GGA-PBEsol run on MnCo3 (space group P4/mmm), (001) in-plane biaxial strain of +2% finished: lattice parameter a = 2.836 Å, unit-cell parameter c = 5.573 Å, crystal density = 8.582 g cm⁻³, mean nearest-neighbour distance = 2.433 Å, shortest Co–neighbor distance in the first coordination shell = 2.423 Å, maximum distance from Co to its first-shell neighbors = 2.462 Å
GGA-PBE run on SrMgHfTiO6 (space group Pmmm) finished: crystal density = 5.641 g cm⁻³, mean nearest-neighbour distance = 2.135 Å, lattice parameter a = 4.018 Å, length of lattice vector b = 5.632 Å, unit-cell parameter c = 5.649 Å, mean distance d_avg of the 12 nearest atoms from the Mg site = 2.818 Å
PET-OMat-S+D3(BJ) (machine-learned potential) run on SnSSe (space group Cm), (001) plane strained biaxially by +1.6%, remaining dimensions unchanged finished: strain energy = 5.490 meV/atom, average in-plane stress (σxx + σyy)/2 (tensile > 0) = 2.157 GPa
r²SCAN run on TiCoSi (space group P-62m), (0001) in-plane biaxial strain of -0.5% finished: electronic DOS in a window of about ±0.2 eV centered on the Fermi energy = 0.624 states/eV per atom, strain energy = 0.643 meV/atom, average in-plane stress (σxx + σyy)/2 (tensile > 0) = -1.720 GPa
GGA-PBEsol run on Cd2STe (space group P3m1) (remark: without LO-TO splitting) finished: highest-frequency Γ mode without LO–TO splitting = 260 cm⁻¹
DFT-LDA run on NiPdGe2 (space group Pmn21), (001) in-plane biaxial strain of -3% finished: atomic volume = 14.0 Å³ per atom
GGA-PBEsol run on HgCdSeTe (space group P3m1) finished: atomic volume = 31.3 Å³ per atom
PBE+D3(BJ) run on α-AuSe (space group C2/m), initial structure: C2/m, variant 2 finished: crystal density = 9.952 g cm⁻³, mean nearest-neighbour distance = 2.475 Å, lattice parameter a = 11.79 Å, length of lattice vector b = 3.794 Å, unit-cell parameter c = 8.388 Å, angle β between the conventional lattice vectors a and c = 100.9 deg